First-principles data

crystal; space group; case; method; remark; result
Pt2Si; No. 139; single Si self-diffusion hop by the vacancy mechanism, jump distance 4.08 Å, fractional displacement (-0.5, 0.5, -0.5); r2SCAN + a wind-force scattering model; "this method missed its lab check; the calculated sign isn't robust; its sign is often wrong in transition metals; the jump passes through an intermediate minimum"; "electron-wind coefficient K = Z*_wind ρ for current along the jump (negative for a push along the electron flow) 11 μΩ-cm; K (= ρ·Z_wind, j ∥ c, negative along the electron flow) 69 μΩ-cm; electron wind force coefficient K, ρZ*_wind, for I ⊥ c axis (negative if the atom is driven along the electron flow) -56 μΩ-cm"
dissociation of adsorbed CH3CH(CH2)NCH into adsorbed CH3CH(CH)NCH and H on the Al/Co-terminated CoAl(110) surface; -; -; RPBE//rev-vdW-DF2; -; E_a from the adsorbed reactant 0.71 eV
gas-phase dissociative electron attachment e⁻ + AlMePh → AlPh + CH3⁻; -; -; PBE0-D3(BJ)//ωB97X-D3(BJ); not checked against measurements; thermodynamic threshold (T = 0 K) 2.05 eV
the reaction Al(CH3CH(CH2)CH3)3Cl* + Rh(CO)2* → Al(CH3CH(CH2)CH3)2Cl* + Rh(CH3CH(CH2)CH3)(CO)2* on Al/Rh-terminated RhAl(110); -; -; optB88-vdW//rev-vdW-DF2; "this method puts whole depositions too far uphill; an adsorbate has partly split"; reaction energy for separately adsorbed reactants and products -0.69 eV
GaN(10-10) (clean surface); -; "etch step *NH + HBr(g) → Br (on 1 Ga) + *NH-H (HBr splitting its H-Br bond; once the site has reacted with 1 HBr), simulation cell of 0.99 nm²"; transition-state theory on HSE06-D3(BJ)//r2SCAN+rVV10; not checked against measurements; "log₁₀[r(1 Torr, 250 °C)/s⁻¹] for reaction from the gas phase (r per free site) 4.2; log₁₀[r(1 Torr, 600 °C)/s⁻¹] for reaction from the gas phase (r per free site) 3.8; log10 of the elementary-step rate constant in s⁻¹ from the adsorbed state at T = 25 °C 5.4; log10 of the elementary-step rate constant in s⁻¹ from the adsorbed state at T = 250 °C 8.3; log10 of the elementary-step rate constant in s⁻¹ from the adsorbed state at T = 600 °C 9.8"
Cu; No. 225; Ag solute atom at the (100) surface, (9 -1 1) vicinal slab, no reconstruction, steps ∥ [011], terraces 11.4 Å across, 1 Ag/7.6 Å of step, Ag-for-Cu substitution in the surface layer at mid-terrace; GGA-PBEsol; converged only to about 0.04 eV; work function change relative to the clean surface -0.01 eV
AlN; No. 186; WZ, (10-11)[-12-10] shear loading, other σ_ij = 0; HSE06 on r2SCAN geometries; on a coarse k-mesh that may miss the band edges; E_g at the highest stress reached with r2SCAN 4.53 eV
isolated system of one neutral cobalt atom and one neutral antimony atom; -; pair energy minus the sum of the isolated-atom energies, lowest state found; scalar-relativistic MP2; not checked against measurements; V(r = 2.2 Å) -1.335 eV
methylated amorphous SiO2 with 2.8 Si-CH3/nm² and 1.4 OH/nm² (model of SiOCH); -; "reaction O-H* + RuCp2 → O-Ru(C5H5)* + CpH (RuCp2 = bis(cyclopentadienyl)ruthenium) at a full inhibitor layer of acetic acid (bound by AcOH + OH* → C2H3O2* + H2O; 0.7 per nm²), surface cell area 1.45 nm², p = 10 Pa"; transition-state theory on ωB97M-V//r2SCAN+rVV10; "not checked against measurements; one patch of a glass that a learned potential made; the slab may have a lower form; with estimated vibrations"; "log10 of the net rate per site in s⁻¹ at 150 °C, for this reaction in the absence of competing ones -26.7; log10 of the net rate per site in s⁻¹ at 250 °C, for this reaction in the absence of competing ones -21.6; log10 of the net rate per site in s⁻¹ at 350 °C, for this reaction in the absence of competing ones -18.2"
amorphous InGaZnO_x (In/Ga/Zn molar ratio 2/2/1); -; "O atom (bonded to 1 In, 1 Ga and 1 Zn; 3.04 Å from the defect) at interstitial H (charge +1; as a hydroxyl; nearest metals Zn at 2.4 Å, In at 2.6 Å, In at 2.7 Å, Zn at 2.8 Å and Ga at 2.9 Å)"; HSE06 on r2SCAN geometries; "such values missed their lab check; a learned potential made the glass"; ¹⁷O quadrupole coupling C_Q (eQV_zz/h) 5.73 MHz
gas-phase reaction CoF2 → CoF + F; -; -; ωB97M(2)//PBE0-D3(BJ); -; bond dissociation enthalpy at 298 K 517.0 kJ mol⁻¹
amorphous In-Ga oxide (In:Ga = 1:5); -; O atom (bonded to 1 In and 2 Ga at 1.88 to 2.09 Å), defect-free, quenched sample 1; r²SCAN; "such values missed their lab check; a learned potential made the glass"; "¹⁷O quadrupole coupling C_Q (eQV_zz/h) 5.99 MHz; EFG asymmetry parameter η 0.09"